DFT results

crystal, symmetry, system, theory, theoretical band gap [eV]
tetragonal potassium aluminum telluride (KAlTe₂), I4/mcm, -, PBE, 1.66
GeO₂, -, "(101)-cut slab, thickness of about 7 Å, with substitution of the outermost O by S", PBE0@PBE, 2.63